{"formula": "AlGaIn3N5", "sg": "R3m, rhombohedral", "case": "uniaxial strain ∥ [11-20]: -2.25%, transverse dimensions constant", "xc": "HISS", "calculated band gap E_g [eV]": 1.83}
{"formula": "S2Se2SnZr", "sg": "P3m1, trigonal", "case": "under biaxial strain of +1.2% in the (0001) plane", "xc": "DFT-LDA", "calculated band gap E_g [eV]": 0.47}
{"formula": "HfSi4V2W", "sg": "Pmm2, orthorhombic", "xc": "optB88-vdW", "calculated band gap E_g [eV]": 0.00}
{"formula": "C22H8S6", "sg": "P-1, triclinic", "xc": "HISS", "calculated band gap E_g [eV]": 1.43}
{"formula": "CoMo3Ru4", "sg": "Cmm2, orthorhombic", "xc": "r2SCAN meta-GGA", "calculated band gap E_g [eV]": 0.00}
{"formula": "gamma-selenium dioxide", "case": "+5.4% [001]/[100] shear strain", "xc": "HSE06+D3(BJ)", "calculated band gap E_g [eV]": 5.08}
{"formula": "AuCoInSb", "sg": "P2/m, monoclinic", "xc": "MN12-SX", "calculated band gap E_g [eV]": 0.00}
{"formula": "B4RuU", "sg": "Cmmm, orthorhombic", "case": "[001] axis strained uniaxially by +3%", "xc": "HSE06 hybrid DFT", "calculated band gap E_g [eV]": 0.00}
{"formula": "HfZr5GaSb2", "sg": "Amm2", "case": "-3% biaxial strain in the (001) plane", "xc": "r2SCAN+SOC", "calculated band gap E_g [eV]": 0.00}
{"formula": "chalcopyrite-type zinc silicon phosphide", "case": "under biaxial strain of -0.8% in the (001) plane", "xc": "DFT-LDA", "calculated band gap E_g [eV]": 1.30, "experimental value": "unstrained ZnSiP2 (chalcopyrite, I-42d): band gap 2.07 eV (pseudodirect)"}
{"formula": "α-iron disilicide", "xc": "HSEsol", "calculated band gap E_g [eV]": 0.00, "experimental value": "FeSi2 (Cmce): band gap 0.87 eV (direct, optical absorption)"}
{"formula": "Ag2AlF6Na", "sg": "Fm-3m, cubic", "case": "external pressure of 6 GPa", "xc": "GLLB-SC", "calculated band gap E_g [eV]": 5.23}
{"formula": "urea phase IV (CH4N2O)", "case": "external pressure of 1 GPa", "xc": "vdW-DF3-opt2", "calculated band gap E_g [eV]": 5.35}
{"formula": "F3Rn", "sg": "P21/c, monoclinic", "case": "cell parameters taken from XeF3", "xc": "r2SCAN+D3(BJ)", "calculated band gap E_g [eV]": 3.20}
{"formula": "Ir8Ni", "sg": "I4/mmm, tetragonal", "xc": "HSE06 hybrid DFT", "calculated band gap E_g [eV]": 0.00}
{"formula": "Co3IrNi2Ru2", "sg": "Pmmm, orthorhombic", "case": "under biaxial strain of +0.75% in the (001) plane", "xc": "DFT (PBEsol)", "calculated band gap E_g [eV]": 0.00}
{"formula": "H8N2Pb4S2", "sg": "C2/c, monoclinic", "xc": "r2SCAN+rVV10+SOC", "calculated band gap E_g [eV]": 1.99}
{"formula": "SrNi2Sb2", "sg": "I4/mmm", "xc": "HSE06 hybrid DFT", "calculated band gap E_g [eV]": 0.00}
{"formula": "O8Ti3V", "sg": "Immm, orthorhombic", "xc": "WC", "calculated band gap E_g [eV]": 0.00}
{"formula": "rock-salt BaO", "sg": "Fm-3m", "case": "+4.5% shear strain between [001] and [110]", "xc": "HSE06 hybrid DFT", "calculated band gap E_g [eV]": 3.32, "experimental value": "unstrained BaO (rocksalt, Fm-3m): band gap 4.0 eV"}
{"formula": "BiGe2ScTe5", "sg": "P3m1, trigonal", "case": "under biaxial strain of -2% in the (0001) plane", "xc": "TASK", "calculated band gap E_g [eV]": 0.69}
{"formula": "CdCu2O4Si", "sg": "Ama2, orthorhombic", "xc": "DFT (PBEsol)", "calculated band gap E_g [eV]": 0.00}
{"formula": "InSn2", "sg": "I4/mmm, tetragonal", "xc": "HSE06 hybrid DFT", "remark": "doubtful: it relaxed to a cell whose proportions differ from the given one's by over 8%", "calculated band gap E_g [eV]": 0.00}
{"formula": "BIn3P4", "sg": "Imm2, orthorhombic", "xc": "v2-sregTM", "calculated band gap E_g [eV]": 0.00}
{"formula": "Cl2PtS", "sg": "P-1, triclinic", "case": "under biaxial strain of -1.2% in the (100) plane", "xc": "HSE06 hybrid DFT", "calculated band gap E_g [eV]": 2.87}
{"formula": "AlCoFe2Sc2", "sg": "C2/m, monoclinic", "xc": "r2SCAN meta-GGA", "calculated band gap E_g [eV]": 0.00}
{"formula": "As4CaMg5", "sg": "P-3m1, trigonal", "case": "under biaxial strain of -1% in the (0001) plane", "xc": "mBJ", "calculated band gap E_g [eV]": 1.70}
{"formula": "C8CoFeMg6", "sg": "P-1, triclinic", "xc": "DFT (PBEsol)", "calculated band gap E_g [eV]": 0.00}
{"formula": "TaS2", "sg": "R-3m", "case": "-2% uniaxial strain along [11-20]", "xc": "r2SCAN+rVV10", "calculated band gap E_g [eV]": 0.00}
{"formula": "O11SrTa4", "sg": "P6322, hexagonal", "xc": "HSE06 hybrid DFT", "calculated band gap E_g [eV]": 5.05}
{"formula": "Mo3Nb5", "sg": "P4/mmm, tetragonal", "case": "external pressure of 10 GPa", "xc": "DFT (PBEsol)", "calculated band gap E_g [eV]": 0.00}
{"formula": "B2NbV", "sg": "P-1, triclinic", "xc": "r2SCAN meta-GGA", "calculated band gap E_g [eV]": 0.00}